Relaxed structures from a DFT study of Nb on Hf's site next to Sc on Hf's site in HfO2 (P21/c)

They can include metastable forms, forms that only their symmetry keeps from distorting, and reference structures, such as a clean host or a free molecule. Many lattices were held, and may come from another functional. Learned potentials proposed many of the starting structures, and made any amorphous part.

A supercell with the defect (46 Hf, 1 Nb, 96 O and 1 Sc atoms, charge +1, net moment 1 μB), relaxed in HSE06:
144
Lattice="-4.2489 10.3633 -5.2169 4.2489 10.3633 5.2169 11.0918 -5.1816 -5.2374" pbc="T T T"
Nb 7.776 5.44 -8.948
O 6.239 6.488 -8.012
O 6.665 3.868 -7.728
O 6.641 9.029 -7.733
O 8.453 6.025 -7.095
O 3.391 6.077 -7.055
O 8.485 11.243 -7.064
O 8.484 0.875 -7.039
Hf 5.081 4.954 -6.754
Hf 5.065 10.151 -6.743
Hf 7.306 2.384 -6.315
Hf 2.192 7.555 -6.31
Hf 7.299 7.566 -6.326
O 9.035 8.643 -6.122
O 9.023 -1.726 -6.041
O 3.902 3.476 -6.018
O 9.023 3.477 -6.044
O -1.202 8.658 -6.01
O 3.901 8.653 -6.02
O 5.745 6.443 -5.371
O 10.84 6.445 -5.36
O 10.876 -3.923 -5.335
O 5.742 1.255 -5.347
O 10.837 1.271 -5.346
O 0.613 6.448 -5.329
O 0.653 11.595 -5.348
O 5.758 11.618 -5.342
O 10.871 11.654 -5.342
O 6.216 3.927 -5.117
O 1.107 9.096 -5.105
O 6.222 9.098 -5.12
O 8.063 6.9 -4.472
O 8.046 1.731 -4.432
O 2.948 6.872 -4.443
O -2.219 11.991 -4.379
O 2.951 12.072 -4.428
O 8.069 12.085 -4.43
Hf 9.748 -2.37 -4.166
Hf 9.745 2.837 -4.156
Hf 9.774 7.982 -4.156
Sc -0.364 13.076 -4.172
Hf 4.653 2.802 -4.142
Hf -0.454 7.976 -4.146
Hf 4.65 7.983 -4.141
Hf 4.658 13.169 -4.142
Hf 9.775 13.19 -4.127
Hf 6.872 0.219 -3.709
Hf 11.876 0.265 -3.713
Hf 1.767 5.391 -3.694
Hf 6.869 5.405 -3.709
Hf 11.992 5.397 -3.713
Hf 1.77 10.579 -3.701
Hf 6.879 10.58 -3.706
Hf 11.991 10.586 -3.695
Hf 6.87 15.763 -3.701
O 8.596 -0.865 -3.427
O 3.455 4.268 -3.379
O 8.589 4.327 -3.426
O -1.722 9.518 -3.434
O 3.464 9.462 -3.397
O 8.599 9.488 -3.446
O 3.477 14.666 -3.41
O 8.585 14.668 -3.411
O 5.309 1.334 -2.736
O 10.399 1.355 -2.734
O 0.195 6.503 -2.723
O 5.309 6.511 -2.739
O 10.425 6.526 -2.747
O 0.214 11.656 -2.709
O 5.309 11.694 -2.73
O 10.427 11.711 -2.733
O 5.309 16.878 -2.726
O 5.787 -1.333 -2.508
O 0.668 3.836 -2.494
O 5.787 3.85 -2.513
O 10.902 3.854 -2.509
O 0.619 9.011 -2.512
O 5.787 9.029 -2.502
O 10.9 9.034 -2.513
O 0.653 14.237 -2.49
O 5.788 14.213 -2.501
O 2.518 0.905 -1.807
O 7.617 0.872 -1.824
O 2.512 6.066 -1.829
O 7.626 6.068 -1.836
O 12.737 6.057 -1.833
O 2.515 11.24 -1.816
O 7.625 11.241 -1.832
O 2.499 16.426 -1.816
Hf 4.233 -0.212 -1.536
Hf 4.215 4.943 -1.511
Hf -0.899 4.963 -1.534
Hf 9.334 4.967 -1.536
Hf 4.217 10.141 -1.526
Hf 9.332 10.147 -1.54
Hf -0.881 10.16 -1.526
Hf 4.217 15.326 -1.532
Hf -0.85 15.374 -1.482
Hf 1.333 2.397 -1.089
Hf 6.446 2.385 -1.091
Hf 11.575 2.385 -1.085
Hf 1.327 7.543 -1.092
Hf 6.441 7.551 -1.091
Hf 11.547 7.558 -1.103
Hf 1.321 12.739 -1.111
Hf 6.44 12.733 -1.093
Hf 1.359 17.921 -1.088
O 8.171 3.463 -0.812
O 13.311 3.466 -0.801
O 3.022 8.646 -0.783
O 8.152 8.652 -0.809
O 3.033 13.832 -0.806
O 2.997 3.51 -0.717
O 4.871 6.433 -0.119
O 9.989 6.437 -0.128
O 4.874 11.619 -0.118
O 0.224 3.939 0.118
O 5.388 3.922 0.086
O 10.48 3.925 0.104
O 0.244 9.11 0.11
O 5.341 9.102 0.121
O 10.467 9.103 0.098
O 0.223 14.309 0.119
O 5.346 14.289 0.106
O 0.282 19.55 0.182
O 2.097 6.808 0.785
O 7.183 6.889 0.788
O 12.304 6.891 0.774
O 2.061 12.082 0.787
O 7.19 12.067 0.78
O 2.074 17.274 0.806
Hf 3.788 7.979 1.082
Hf 8.892 7.987 1.071
Hf 3.779 13.165 1.07
Hf 6.003 5.37 1.507
Hf 6.012 10.584 1.524
O 2.603 9.469 1.818
O 7.715 9.483 1.812
O 2.609 14.673 1.808
O 2.511 4.214 1.851
O 4.421 6.493 2.487
O 4.441 11.694 2.496
O 4.916 9.019 2.742
Hf 3.356 10.159 3.687
